| formula | space group | system | method | shortest V–N bond length, q = +2 [Å] | magnitude of the V displacement from its lattice site for defect charge +2 [Å] | shortest V–N bond length, q = +1 [Å] | magnitude of the V displacement from its lattice site for defect charge +1 [Å] | shortest V–N bond length, q = 0 [Å] | magnitude of the V displacement from its lattice site for defect charge 0 [Å] |
|---|---|---|---|---|---|---|---|---|---|
| ScAl7N8 | No. 8 | vanadium atom occupying a Sc lattice site, alloy with ordered site occupancies | DD-RSH-CAM | 1.80 | 0.05 | 1.86 | 0.02 | 1.96 | 0.01 |